Relaxed structures from a DFT study of Ni substituting for Sc at the Σ3 (112)[1-10] symmetric tilt grain boundary in L12 Al3Sc

They can include metastable forms and reference structures, such as a clean host or a free molecule. Learned potentials proposed many of the starting structures, and made any amorphous part.

A periodic cell (Al180NiSc59), relaxed in r2SCAN with the first 40 atoms held:
240
Lattice="11.5587 7.0782 0 -11.5587 7.0782 0 0 0 25.6101" pbc="T T T"
Sc 0 2.244 0.125
Sc 0 9.322 0.125
Al -7.167 4.613 0.354
Al -4.392 4.613 0.354
Al 4.392 4.613 0.354
Al 7.167 4.613 0.354
Al -1.486 4.699 0.416
Al 1.485 4.699 0.416
Al -1.486 11.777 0.416
Al 1.485 11.777 0.416
Sc -2.957 2.21 0.86
Sc 2.957 2.21 0.86
Al -5.78 9.195 0.866
Al 5.779 9.195 0.866
Sc -2.957 9.288 0.86
Sc 2.957 9.288 0.86
Al -10.169 7.025 1.826
Al -1.39 7.025 1.826
Al 1.39 7.025 1.826
Al 10.169 7.025 1.826
Al -7.186 6.944 1.862
Al -4.374 6.944 1.862
Al 4.373 6.943 1.862
Al 7.185 6.943 1.862
Al -5.78 4.835 23.697
Sc -2.883 4.805 23.654
Sc 2.883 4.805 23.654
Al 5.779 4.835 23.697
Sc -2.883 11.883 23.654
Sc 2.883 11.883 23.654
Al 0 4.733 23.753
Al 0 11.811 23.753
Al -9.997 7.127 24.718
Al -1.562 7.127 24.718
Al 1.562 7.127 24.718
Al 9.997 7.127 24.718
Al -7.208 7.172 24.718
Al -4.351 7.172 24.718
Al 4.351 7.172 24.718
Al 7.208 7.172 24.718
Al -2.898 4.577 2.747
Al 2.908 4.56 2.746
Al -2.899 11.634 2.748
Al 2.901 11.64 2.744
Sc -5.78 4.555 2.776
Sc 0.007 4.608 2.777
Sc 5.784 4.553 2.78
Sc 0.001 11.683 2.78
Al -1.423 2.217 3.409
Al 1.432 2.213 3.412
Al -1.423 9.287 3.425
Al 1.426 9.288 3.42
Al -7.218 9.268 3.479
Al -4.331 9.271 3.487
Al 4.333 9.269 3.47
Al 7.229 9.278 3.472
Al 5.778 6.946 4.343
Sc 8.68 6.95 4.338
Al 0.01 14.048 4.336
Sc -8.673 6.949 4.357
Al -5.776 6.949 4.361
Sc 2.891 6.947 4.36
Sc -2.88 6.97 4.392
Al 0.005 6.968 4.355
Al -7.229 4.592 5.228
Al -4.326 4.605 5.225
Al -1.442 4.613 5.221
Al 1.46 4.601 5.221
Al 4.349 4.589 5.242
Al 7.239 4.578 5.242
Al -1.447 11.665 5.236
Al 1.444 11.675 5.231
Al -2.878 2.233 5.997
Sc 0.012 2.246 5.96
Al 2.888 2.228 5.995
Sc -5.774 9.287 6.02
Sc 0.007 9.302 5.992
Al 2.889 9.302 5.997
Sc 5.777 9.303 5.98
Al -2.877 9.322 6.061
Al 7.191 6.917 6.8
Al 10.179 6.928 6.803
Al -10.117 6.933 6.885
Al -7.24 6.925 6.865
Al 1.459 6.934 6.873
Al 4.348 6.915 6.88
Al -4.319 6.954 6.894
Al -1.434 6.958 6.903
Al -5.781 4.57 7.734
Al 0.015 4.592 7.74
Al 5.793 4.519 7.789
Sc -2.888 4.621 7.765
Sc 2.909 4.561 7.787
Al 0 11.625 7.769
Sc 2.894 11.636 7.789
Sc -2.888 11.695 7.837
Al 1.426 2.191 8.478
Al -1.388 2.283 8.465
Al -7.231 9.245 8.485
Al 4.356 9.241 8.468
Al 1.435 9.267 8.494
Al 7.193 9.34 8.457
Al -4.284 9.272 8.629
Al -1.469 9.264 8.604
Al 8.692 7.198 8.959
Sc -5.809 6.876 9.325
Al -8.691 6.905 9.395
Sc 0.035 6.895 9.396
Al 2.954 6.901 9.395
Sc 5.884 6.868 9.39
Al -2.907 7 9.458
Sc -0.069 13.978 9.452
Al -1.517 4.67 10.403
Al 1.507 4.655 10.395
Al -1.38 11.377 10.365
Al 1.492 11.698 10.416
Al -7.186 4.619 10.503
Al -4.346 4.619 10.485
Al 4.381 4.587 10.541
Al -4.396 11.426 10.679
Sc -2.884 2.166 10.837
Ni 8.746 5.971 10.802
Sc 2.929 9.298 10.841
Sc 2.854 2.224 10.853
Al -5.818 9.168 10.901
Al 5.794 9.276 10.905
Al -0.007 2.331 10.954
Al 0.043 9.249 10.97
Al -7.257 6.945 11.925
Al 4.368 6.944 11.936
Al -10.03 7.001 11.934
Al -4.358 6.987 11.89
Al 1.612 6.995 11.918
Al -1.567 7.069 11.868
Al 7.118 6.985 12.054
Al 10.199 7.156 12.079
Sc 0.01 4.853 12.946
Al -1.609 9.522 13.019
Al -4.359 9.6 13.011
Sc -0.016 11.907 12.953
Al -7.175 9.538 13.144
Al -1.507 2.445 13.244
Al 1.473 2.377 13.227
Al 1.52 9.454 13.199
Al 4.4 9.545 13.159
Al 7.188 9.556 13.173
Sc -2.966 4.914 13.652
Sc 2.946 4.857 13.684
Al -5.787 4.975 13.655
Al 5.766 4.951 13.674
Sc 2.947 11.939 13.678
Sc -2.964 12.013 13.664
Al -10.172 7.147 14.644
Al 1.368 7.147 14.626
Al -1.407 7.204 14.561
Al -4.385 7.268 14.614
Al -7.193 7.231 14.665
Al 4.357 7.229 14.675
Al 10.155 7.188 14.704
Al 7.181 7.251 14.715
Al -2.904 9.605 15.468
Sc -0.021 9.581 15.524
Al -2.906 2.546 15.574
Sc 0.001 2.501 15.598
Al 2.899 2.518 15.553
Sc -5.778 9.619 15.557
Al 2.891 9.6 15.55
Sc 5.771 9.626 15.591
Al -1.426 4.907 16.195
Al 1.42 4.883 16.219
Al -1.438 11.954 16.229
Al 1.409 11.956 16.218
Al -7.231 4.897 16.28
Al -4.34 4.914 16.264
Al 4.333 4.893 16.285
Al 7.221 4.892 16.282
Sc -2.892 7.23 17.124
Al -0.013 7.211 17.137
Al -0.001 0.118 17.167
Sc -8.675 7.208 17.168
Al -5.781 7.221 17.151
Sc 2.87 7.21 17.163
Al 5.767 7.213 17.166
Sc 8.667 7.215 17.188
Al -1.449 2.486 18.036
Al 1.444 2.477 18.034
Al -7.225 9.566 18.026
Al -4.336 9.568 18.015
Al -1.451 9.562 17.998
Al 1.428 9.559 18.008
Al 4.321 9.564 18.034
Al 7.218 9.571 18.04
Sc -0.004 4.847 18.775
Al 2.878 4.843 18.795
Sc -5.785 4.861 18.801
Al -2.886 4.852 18.781
Sc 5.775 4.858 18.807
Al -2.885 11.915 18.794
Sc -0.004 11.919 18.787
Al 2.875 11.919 18.793
Al -10.119 7.205 19.68
Al -7.23 7.221 19.663
Al -4.328 7.222 19.654
Al -1.447 7.211 19.66
Al 1.429 7.209 19.668
Al 4.319 7.219 19.668
Al 7.225 7.219 19.672
Al 10.118 7.208 19.683
Al -0.007 9.549 20.544
Al -5.78 9.576 20.55
Sc -2.898 2.483 20.573
Al -0.003 2.477 20.559
Sc 2.892 2.482 20.572
Sc -2.897 9.56 20.564
Sc 2.885 9.56 20.568
Al 5.774 9.581 20.561
Al 1.428 4.849 21.282
Al -7.231 4.872 21.276
Al -4.329 4.875 21.271
Al -1.437 4.851 21.278
Al 4.327 4.87 21.278
Al 7.227 4.868 21.278
Al -1.434 11.921 21.285
Al 1.429 11.923 21.285
Sc -5.779 7.216 22.139
Sc 5.777 7.215 22.143
Sc -0.001 0.104 22.214
Al -8.656 7.21 22.192
Al -2.905 7.21 22.185
Sc -0.003 7.184 22.208
Al 2.899 7.21 22.19
Al 8.654 7.21 22.194
Al -1.496 2.386 23.182
Al 1.493 2.386 23.182
Al -1.496 9.465 23.177
Al 1.491 9.465 23.178
Al -7.201 9.496 23.293
Al -4.36 9.498 23.287
Al 4.355 9.496 23.294
Al 7.197 9.498 23.292

A periodic cell (Al180NiSc59), relaxed in r2SCAN with the first 40 atoms held:
240
Lattice="11.5587 7.0782 0 -11.5587 7.0782 0 0 0 25.6101" pbc="T T T"
Sc 0 2.244 0.125
Sc 0 9.322 0.125
Al -7.167 4.613 0.354
Al -4.392 4.613 0.354
Al 4.392 4.613 0.354
Al 7.167 4.613 0.354
Al -1.486 4.699 0.416
Al 1.485 4.699 0.416
Al -1.486 11.777 0.416
Al 1.485 11.777 0.416
Sc -2.957 2.21 0.86
Sc 2.957 2.21 0.86
Al -5.78 9.195 0.866
Al 5.779 9.195 0.866
Sc -2.957 9.288 0.86
Sc 2.957 9.288 0.86
Al -10.169 7.025 1.826
Al -1.39 7.025 1.826
Al 1.39 7.025 1.826
Al 10.169 7.025 1.826
Al -7.186 6.944 1.862
Al -4.374 6.944 1.862
Al 4.373 6.943 1.862
Al 7.185 6.943 1.862
Al -5.78 4.835 23.697
Sc -2.883 4.805 23.654
Sc 2.883 4.805 23.654
Al 5.779 4.835 23.697
Sc -2.883 11.883 23.654
Sc 2.883 11.883 23.654
Al 0 4.733 23.753
Al 0 11.811 23.753
Al -9.997 7.127 24.718
Al -1.562 7.127 24.718
Al 1.562 7.127 24.718
Al 9.997 7.127 24.718
Al -7.208 7.172 24.718
Al -4.351 7.172 24.718
Al 4.351 7.172 24.718
Al 7.208 7.172 24.718
Al 2.902 4.559 2.748
Al 2.902 11.639 2.749
Sc -5.779 4.556 2.78
Al -2.899 4.571 2.752
Sc 0.001 4.608 2.779
Sc 5.781 4.555 2.781
Al -2.899 11.643 2.752
Sc 0 11.688 2.784
Al -1.427 2.211 3.418
Al 1.422 2.211 3.417
Al -1.426 9.292 3.426
Al 1.423 9.291 3.418
Al -7.222 9.269 3.476
Al -4.332 9.275 3.486
Al 4.337 9.269 3.476
Al 7.227 9.271 3.478
Al 5.781 6.945 4.36
Sc -8.675 6.952 4.359
Al -5.777 6.952 4.36
Sc -2.883 6.968 4.391
Al -0.001 6.974 4.355
Sc 2.884 6.952 4.357
Sc 8.676 6.95 4.374
Al -0.001 14.044 4.359
Al -7.223 4.594 5.236
Al -4.33 4.604 5.236
Al -1.446 4.614 5.231
Al 1.444 4.605 5.226
Al 4.336 4.592 5.235
Al 7.229 4.588 5.246
Al -1.444 11.678 5.244
Al 1.443 11.682 5.234
Al -2.88 2.241 5.995
Sc -0.01 2.236 5.979
Al 2.875 2.237 5.985
Sc -5.78 9.296 6.012
Al -2.882 9.323 6.045
Sc -0.002 9.318 5.992
Al 2.888 9.316 5.987
Sc 5.791 9.295 6
Al -10.127 6.94 6.88
Al -7.238 6.936 6.867
Al 4.336 6.929 6.864
Al 7.238 6.922 6.885
Al 10.118 6.934 6.9
Al -4.323 6.953 6.895
Al -1.445 6.969 6.907
Al 1.443 6.95 6.869
Al 5.79 4.537 7.784
Al -5.774 4.567 7.762
Sc -2.894 4.602 7.782
Al -0.006 4.599 7.752
Sc 2.902 4.585 7.774
Al -0.009 11.643 7.792
Sc -2.889 11.663 7.806
Sc 2.887 11.662 7.789
Al -1.437 2.217 8.479
Al 1.413 2.22 8.466
Al -7.248 9.268 8.462
Al 1.441 9.294 8.476
Al 4.349 9.271 8.458
Al 7.239 9.272 8.47
Al -4.284 9.283 8.601
Al -1.486 9.308 8.619
Sc -5.794 6.918 9.335
Al -8.67 6.938 9.389
Al 2.917 6.934 9.376
Sc 5.79 6.911 9.352
Al 8.661 6.9 9.438
Al -2.908 7.01 9.446
Sc 0.009 6.953 9.398
Sc -0.011 14.013 9.436
Al -1.526 4.737 10.415
Al 1.472 4.691 10.352
Al 1.517 11.75 10.425
Al 4.349 4.637 10.514
Al -7.178 4.655 10.511
Al -4.345 4.7 10.546
Al -1.564 11.62 10.541
Al 7.22 4.532 10.576
Sc -2.879 2.278 10.843
Sc 2.822 2.273 10.832
Al -5.87 9.263 10.827
Sc 2.942 9.329 10.828
Al -0.023 2.343 10.94
Al 5.807 9.311 10.884
Al 0.077 9.365 10.893
Al -7.245 7.001 11.908
Al 1.59 7.037 11.896
Al 4.384 6.978 11.918
Al 7.229 6.981 11.907
Al 10.005 7.037 11.929
Al -10.02 7.052 11.917
Al -4.37 7.102 11.919
Al -1.536 7.136 11.9
Al -4.415 9.817 12.843
Sc 0.04 4.832 12.911
Al -1.494 9.715 12.91
Sc 0.039 11.977 12.989
Al -7.168 9.557 13.101
Al -1.486 2.417 13.219
Al 1.479 2.384 13.223
Al 1.497 9.473 13.166
Al 4.402 9.541 13.151
Al 7.189 9.566 13.157
Al -5.817 4.921 13.578
Sc -2.962 4.961 13.639
Sc 2.978 4.867 13.656
Al 5.791 5.004 13.658
Ni -2.979 8.145 13.653
Sc 2.941 11.935 13.654
Sc -2.935 12.057 13.7
Al -1.172 7.021 14.607
Al -10.173 7.147 14.639
Al -7.275 7.236 14.634
Al 1.464 7.158 14.6
Al 10.176 7.185 14.646
Al -4.65 7.043 14.721
Al 4.386 7.223 14.666
Al 7.186 7.248 14.667
Al -2.897 2.529 15.543
Al 2.909 2.521 15.541
Sc -5.758 9.599 15.504
Sc -0.008 9.565 15.507
Al 2.896 9.593 15.534
Al -2.886 9.69 15.516
Sc 0.005 2.473 15.588
Sc 5.777 9.59 15.581
Al -1.43 4.856 16.206
Al 1.42 4.88 16.187
Al 1.422 11.941 16.208
Al -1.412 11.963 16.214
Al -7.215 4.894 16.255
Al -4.331 4.854 16.284
Al 4.345 4.875 16.267
Al 7.226 4.893 16.27
Sc -2.887 7.225 17.044
Al 0.01 7.2 17.137
Al 0.002 0.112 17.165
Sc -8.685 7.199 17.167
Al -5.801 7.219 17.178
Sc 2.891 7.196 17.156
Al 5.781 7.204 17.162
Sc 8.675 7.21 17.161
Al -1.443 2.473 18.029
Al 1.449 2.47 18.026
Al 1.436 9.546 17.996
Al -7.216 9.557 18.006
Al -4.326 9.563 17.988
Al -1.446 9.555 17.98
Al 4.328 9.553 18.026
Al 7.222 9.555 18.033
Sc -5.788 4.846 18.802
Sc 0.007 4.834 18.769
Al 2.885 4.834 18.785
Sc 5.781 4.849 18.796
Al -2.882 4.851 18.77
Al -2.879 11.907 18.78
Sc 0.003 11.909 18.777
Al 2.879 11.91 18.787
Al -4.319 7.215 19.63
Al -1.447 7.204 19.634
Al -10.122 7.201 19.676
Al -7.232 7.212 19.661
Al 1.438 7.198 19.661
Al 4.328 7.212 19.662
Al 7.232 7.21 19.662
Al 10.121 7.2 19.673
Al -0.004 9.542 20.534
Al -5.775 9.568 20.534
Sc -2.895 2.479 20.561
Al 0.001 2.47 20.553
Sc 2.898 2.476 20.561
Sc -2.893 9.554 20.551
Sc 2.887 9.553 20.558
Al 5.777 9.573 20.556
Al -1.434 4.845 21.273
Al 1.431 4.842 21.279
Al -7.229 4.863 21.277
Al -4.327 4.87 21.267
Al 4.331 4.864 21.274
Al 7.23 4.86 21.271
Al -1.432 11.914 21.28
Al 1.431 11.918 21.281
Sc -5.775 7.214 22.13
Sc 5.78 7.21 22.139
Sc 0 0.1 22.21
Al -8.654 7.207 22.19
Al -2.902 7.207 22.178
Sc -0.003 7.181 22.197
Al 2.902 7.206 22.186
Al 8.656 7.207 22.186
Al -1.494 2.385 23.175
Al 1.493 2.385 23.175
Al -1.493 9.464 23.17
Al 1.491 9.463 23.173
Al -7.199 9.496 23.284
Al -4.359 9.496 23.278
Al 4.357 9.495 23.284
Al 7.198 9.497 23.285

A periodic cell (Al180NiSc59), relaxed in r2SCAN with the first 40 atoms held:
240
Lattice="11.5587 7.0782 0 -11.5587 7.0782 0 0 0 25.6101" pbc="T T T"
Sc 0 2.244 0.125
Sc 0 9.322 0.125
Al -7.167 4.613 0.354
Al -4.392 4.613 0.354
Al 4.392 4.613 0.354
Al 7.167 4.613 0.354
Al -1.486 4.699 0.416
Al 1.485 4.699 0.416
Al -1.486 11.777 0.416
Al 1.485 11.777 0.416
Sc -2.957 2.21 0.86
Sc 2.957 2.21 0.86
Al -5.78 9.195 0.866
Al 5.779 9.195 0.866
Sc -2.957 9.288 0.86
Sc 2.957 9.288 0.86
Al -10.169 7.025 1.826
Al -1.39 7.025 1.826
Al 1.39 7.025 1.826
Al 10.169 7.025 1.826
Al -7.186 6.944 1.862
Al -4.374 6.944 1.862
Al 4.373 6.943 1.862
Al 7.185 6.943 1.862
Al -5.78 4.835 23.697
Sc -2.883 4.805 23.654
Sc 2.883 4.805 23.654
Al 5.779 4.835 23.697
Sc -2.883 11.883 23.654
Sc 2.883 11.883 23.654
Al 0 4.733 23.753
Al 0 11.811 23.753
Al -9.997 7.127 24.718
Al -1.562 7.127 24.718
Al 1.562 7.127 24.718
Al 9.997 7.127 24.718
Al -7.208 7.172 24.718
Al -4.351 7.172 24.718
Al 4.351 7.172 24.718
Al 7.208 7.172 24.718
Al 2.902 11.635 2.75
Sc -5.779 4.551 2.78
Al -2.9 4.566 2.753
Sc 0.001 4.604 2.781
Al 2.903 4.554 2.75
Sc 5.782 4.552 2.784
Al -2.9 11.637 2.753
Sc 0.001 11.684 2.784
Al -1.428 2.206 3.422
Al 1.424 2.207 3.423
Al -1.424 9.287 3.427
Al 1.425 9.287 3.42
Al -7.222 9.266 3.481
Al -4.335 9.27 3.489
Al 4.337 9.264 3.479
Al 7.227 9.267 3.481
Sc -8.676 6.945 4.363
Al -5.78 6.947 4.361
Sc 2.886 6.944 4.361
Al 5.782 6.936 4.364
Sc 8.674 6.942 4.373
Sc -2.884 6.96 4.39
Al 0.001 6.967 4.357
Al -0.002 14.038 4.363
Al -7.226 4.585 5.237
Al -4.329 4.593 5.237
Al -1.447 4.602 5.233
Al 1.449 4.593 5.231
Al 4.339 4.58 5.241
Al 7.232 4.577 5.25
Al -1.446 11.669 5.241
Al 1.443 11.673 5.236
Al -2.882 2.229 5.999
Sc -0.012 2.227 5.985
Al 2.878 2.228 5.995
Sc -5.774 9.286 6.028
Sc -0.001 9.307 5.995
Al 2.886 9.306 5.992
Sc 5.788 9.282 6.005
Al -2.882 9.307 6.051
Al -10.129 6.933 6.885
Al -7.242 6.925 6.865
Al -4.319 6.943 6.898
Al -1.442 6.95 6.9
Al 1.45 6.933 6.874
Al 4.335 6.914 6.872
Al 7.24 6.905 6.89
Al 10.114 6.92 6.9
Al -5.778 4.546 7.759
Al 5.798 4.519 7.8
Sc -2.894 4.592 7.79
Al 0 4.582 7.759
Sc 2.914 4.567 7.792
Sc -2.884 11.648 7.806
Al -0.006 11.637 7.791
Sc 2.886 11.652 7.796
Al -1.44 2.2 8.481
Al 1.416 2.207 8.475
Al -7.236 9.255 8.482
Al -1.441 9.288 8.54
Al 1.433 9.284 8.484
Al 4.343 9.256 8.465
Al 7.236 9.253 8.47
Al -4.28 9.265 8.635
Sc -5.821 6.886 9.316
Al -8.681 6.923 9.395
Sc 0.017 6.934 9.394
Al 2.914 6.916 9.386
Sc 5.788 6.89 9.357
Al -2.918 6.982 9.434
Sc -0.022 13.995 9.44
Al 8.655 6.863 9.455
Al -1.521 4.7 10.409
Al 1.481 4.673 10.377
Al 1.487 11.73 10.439
Al -7.19 4.633 10.52
Al 4.375 4.604 10.546
Al -4.356 4.668 10.535
Al 7.228 4.474 10.632
Al -1.579 11.601 10.602
Ni -2.542 9.123 10.721
Sc -2.886 2.243 10.841
Sc 2.835 2.248 10.842
Sc 2.913 9.315 10.831
Al -0.021 2.327 10.94
Al -5.829 9.215 10.872
Al 5.793 9.286 10.88
Al 0.014 9.363 10.929
Al 7.223 6.949 11.912
Al -10.028 7.034 11.924
Al -7.244 6.99 11.91
Al 1.572 7.032 11.903
Al 4.37 6.971 11.92
Al 10.006 7.012 11.942
Al -4.338 7.067 11.859
Al -1.564 7.084 11.873
Sc 0.003 4.864 12.933
Al -4.307 9.639 12.931
Al -1.571 9.588 13.02
Sc 0.039 11.959 13.035
Al -7.161 9.564 13.113
Al 4.405 9.563 13.14
Al 7.177 9.565 13.146
Al -1.488 2.407 13.21
Al 1.47 2.404 13.214
Al 1.502 9.47 13.178
Sc -2.963 4.93 13.605
Al -5.779 4.981 13.64
Al 5.794 4.97 13.613
Sc 2.967 4.874 13.656
Sc -2.94 12.014 13.709
Sc 2.965 11.957 13.665
Al -10.147 7.169 14.636
Al -7.175 7.248 14.645
Al -1.401 7.214 14.556
Al 1.383 7.158 14.614
Al 10.182 7.18 14.646
Al -4.37 7.281 14.582
Al 4.37 7.233 14.656
Al 7.185 7.245 14.659
Al -2.897 9.609 15.448
Al 2.908 2.53 15.533
Al -2.9 2.553 15.534
Sc -5.761 9.634 15.518
Sc -0.016 9.584 15.509
Al 2.897 9.604 15.532
Sc -0.001 2.497 15.579
Sc 5.782 9.619 15.568
Al -4.332 4.92 16.237
Al -1.418 4.914 16.162
Al 1.429 4.885 16.199
Al -1.42 11.966 16.219
Al 1.422 11.963 16.201
Al -7.218 4.903 16.261
Al 4.341 4.897 16.264
Al 7.229 4.899 16.265
Al -5.771 7.23 17.133
Sc -2.886 7.236 17.109
Al -0.005 7.215 17.123
Sc 2.879 7.213 17.147
Al 5.778 7.217 17.147
Al 0.006 0.123 17.153
Sc -8.663 7.216 17.151
Sc 8.674 7.221 17.154
Al -1.446 2.489 18.018
Al 1.45 2.482 18.018
Al -7.218 9.572 18.008
Al -4.333 9.571 17.999
Al -1.443 9.565 17.988
Al 1.439 9.563 17.997
Al 4.331 9.567 18.018
Al 7.226 9.574 18.019
Sc -0.001 4.849 18.759
Al 2.883 4.845 18.779
Sc -5.777 4.865 18.786
Al -2.881 4.855 18.767
Sc 5.783 4.861 18.79
Al -2.879 11.922 18.781
Sc 0.003 11.922 18.775
Al 2.884 11.924 18.782
Al -7.223 7.225 19.65
Al -4.323 7.224 19.642
Al -1.443 7.213 19.65
Al -10.115 7.209 19.667
Al 1.434 7.211 19.657
Al 4.325 7.221 19.654
Al 7.231 7.222 19.655
Al 10.121 7.21 19.668
Al 0.001 2.479 20.547
Al -5.776 9.577 20.535
Al -0.002 9.551 20.535
Al 5.779 9.582 20.547
Sc -2.894 2.485 20.56
Sc 2.896 2.484 20.56
Sc -2.893 9.561 20.555
Sc 2.892 9.562 20.558
Al 1.431 4.849 21.274
Al -7.226 4.873 21.27
Al -4.326 4.876 21.264
Al -1.435 4.852 21.271
Al 4.331 4.87 21.27
Al 7.23 4.869 21.27
Al -1.431 11.922 21.279
Al 1.433 11.925 21.278
Sc -5.777 7.218 22.133
Sc 5.779 7.216 22.133
Sc 0.001 0.105 22.206
Al -8.654 7.21 22.186
Al -2.902 7.209 22.178
Sc -0.001 7.185 22.201
Al 2.902 7.21 22.184
Al 8.656 7.21 22.185
Al -1.493 2.387 23.175
Al 1.492 2.387 23.174
Al -1.495 9.465 23.172
Al 1.494 9.464 23.174
Al -7.2 9.496 23.285
Al -4.359 9.498 23.279
Al 4.359 9.497 23.284
Al 7.199 9.498 23.282
